Within PBE+U, layered perovskite MgK2F4 is found to have a volume of 15.4 Å3/atom.